bare (111) face of Pt, one impact of a neutral 4 eV Xe atom, 45° off normal, 0 K slab, initial line of flight 1.31 and 1.61 Å from two Pt atoms of the top layer, depth z positive into the slab from the outermost host atom; r2SCAN molecular dynamics (remark: one trajectory, not a mean); distance from the projectile to its nearest atom (at 1.3 fs): 4.46 Å; distance from the projectile to its nearest atom (at 27.2 fs): 3.92 Å; distance from the projectile to its nearest atom (at 53.6 fs): 3.40 Å; distance from the projectile to its nearest atom (at 80.1 fs): 2.93 Å; distance from the projectile to its nearest atom (at 107.4 fs): 2.57 Å; distance from the projectile to its nearest atom (at 137 fs): 2.49 Å
graphite(0001), one impact of a neutral 5 eV Ar atom, incident at 45° from the normal, on a line that passes 1.47 Å from C at the top and 0.92 Å from C at the top, slab at 0 K, depths below the host's highest atom, negative above it; r2SCAN molecular dynamics (remark: one trajectory, not a mean); distance from the projectile to its nearest atom (at 80.6 fs): 2.85 Å; distance from the projectile to its nearest atom (at 98.8 fs): 3.06 Å; distance from the projectile to its nearest atom (at 117 fs): 3.29 Å; distance from the projectile to its nearest atom (at 135.2 fs): 3.51 Å; distance from the projectile to its nearest atom (at 153.3 fs): 3.79 Å
pristine Si(100) in the p(2×2) asymmetric-dimer structure, one impact of a neutral 15 eV Ar atom, normal incidence, aimed 0.1 Å from the topmost Si atom, impact parameters 0.10 Å to top-layer Si and 1.82 Å to Si lying 1.4 Å below the top, slab temperature 0 K, depth measured from the topmost host atom (negative above it); r2SCAN molecular dynamics (remark: one trajectory, not a mean); distance from the projectile to its nearest atom (at 74.3 fs): 3.24 Å; distance from the projectile to its nearest atom (at 114.9 fs): 3.40 Å; distance from the projectile to its nearest atom (at 198.9 fs): 3.32 Å; distance from the projectile to its nearest atom (at 267.9 fs): 3.43 Å; distance from the projectile to its nearest atom (at 366.9 fs): 3.72 Å; distance from the projectile to its nearest atom (at 432.9 fs): 4.11 Å
bare (100) face of W, one impact of a neutral 15 eV He atom, target at 0 K, bombarded at normal incidence, line of incidence 0.77 Å from W in the surface plane and 1.23 Å from W 1.5 Å beneath it, depth zero at the highest host atom, negative on the vacuum side; r2SCAN molecular dynamics (remark: one trajectory, not a mean); distance from the projectile to its nearest atom (at 0.5 fs): 3.51 Å; distance from the projectile to its nearest atom (at 2.9 fs): 2.88 Å; distance from the projectile to its nearest atom (at 5.3 fs): 2.26 Å; distance from the projectile to its nearest atom (at 7.8 fs): 1.66 Å; distance from the projectile to its nearest atom (at 11.1 fs): 1.19 Å; distance from the projectile to its nearest atom (at 14.1 fs): 1.63 Å